Calculated properties

wurtzite GaAs (P63mc) was studied in the relaxation of a second structure type (r²SCAN+rVV10), where its change in DFT band gap on transformation to the rock-salt structure equals -1.04 eV and its volume difference of the rock-salt polymorph relative to the original structure equals -16.9 %.

Within the relaxation of a second structure type (r²SCAN), zinc-blende GaN is found to have a change in DFT band gap on transformation to the rock-salt structure of -1.01 eV and a volume difference of the rock-salt polymorph relative to the original structure of -17.6 %.